| compound | space group | functional | result |
|---|---|---|---|
| LiMnGaF6 | P-31c | r2SCAN+U | mean atomic spin moment of manganese including its induced spin density 5 Bohr magnetons |
| Mg3GeN | #221 | r²SCAN | mean atomic spin moment of germanium including its induced spin density 0.30 Bohr magnetons |
| BaLaMnNbO6 | #1 | r2SCAN+U | mean atomic spin moment of manganese including its induced spin density 5 Bohr magnetons |
| doubly ordered perovskite NaHoNiWO6 | - | r2SCAN+U | mean atomic spin moment of nickel including its induced spin density 2 Bohr magnetons |
| LiAc2MnO6 | #225 | r²SCAN | mean atomic spin moment of manganese including its induced spin density 2 Bohr magnetons |
| Cu6IrO8Cl | Fm-3m | r²SCAN | mean atomic spin moment of copper including its induced spin density 0.79 Bohr magnetons |
| Fe2Ge3O8 | C2/m | r2SCAN+U | mean atomic spin moment of iron including its induced spin density 4 Bohr magnetons |
| MgMnGa4Se8 | #81 | r2SCAN+rVV10 | mean atomic spin moment of manganese including its induced spin density 5 Bohr magnetons |
| WFeP | #62 | r²SCAN | mean atomic spin moment of tungsten including its induced spin density 0.28 Bohr magnetons |
| ScPaMoO6 | #163 | r²SCAN | mean atomic spin moment of molybdenum including its induced spin density 1.99 Bohr magnetons |
| kieserite-type CoSeO4·H2O | - | r2SCAN+U | mean atomic spin moment of cobalt including its induced spin density 3 Bohr magnetons |
| Bi4MnTe7 | C2/m | r2SCAN+rVV10 | mean atomic spin moment of manganese including its induced spin density 5 Bohr magnetons |
| Na3NiRh3O8 | #166 | r²SCAN | mean atomic spin moment of nickel including its induced spin density 1.27 Bohr magnetons; mean atomic spin moment of rhodium including its induced spin density 0.43 Bohr magnetons |
| Zn2VO4 | Imma | r2SCAN+U | mean atomic spin moment of vanadium including its induced spin density 1 Bohr magnetons |
| C8H9BCuF6N4 | P4/nbm | r2SCAN+rVV10 | mean atomic spin moment of copper including its induced spin density 1 Bohr magnetons |
| Na3Ca2PdO6 | C2/m | r²SCAN | mean atomic spin moment of palladium including its induced spin density 1 Bohr magnetons |